r2SCAN+rVV10 shifted to the HSE06 gap gives Tl2Te3 (dithallium tritelluride) [C2/c] a n_∞ of 4.18, a clamped-ion dielectric permittivity ε(∞) of 17.5, a n at 589 nm of 5.76, a Δn(λ → ∞) of 0.618, a double refraction for 589 nm light of 1.459 and a threshold energy for direct absorption of 1 per micrometer of 1.12 eV.

r2SCAN shifted to the HSE06 gap predicts that CdFeCr4S8 [F-43m] has a n_∞ of 2.74, a clamped-ion dielectric permittivity ε(∞) of 7.52, a n at 589 nm of 3.36, a threshold energy for direct absorption of 1 per micrometer of 2.06 eV, a calculated absorption edge offset above E_g of 0.24 eV and a threshold energy for direct absorption of 10 per micrometer of 2.21 eV.

r2SCAN+U+rVV10 shifted to the HSE06 gap predicts that KAgFe2Cl8 [P-3m1] has a n_∞ of 1.77, a clamped-ion dielectric permittivity ε(∞) of 3.14, a n at 589 nm of 1.86, a Δn(λ → ∞) of 0.011, a double refraction for 589 nm light of 0.027 and an Abbe number (ν_d) of 9.9.

r2SCAN shifted to the HSE06 gap predicts that Li3Pm2TmSe6 [C2/m] has a n_∞ of 2.48, a clamped-ion dielectric permittivity ε(∞) of 6.16, a n at 589 nm of 2.67, a Δn(λ → ∞) of 0.114, a double refraction for 589 nm light of 0.154 and a threshold energy for direct absorption of 1 per micrometer of 3.32 eV.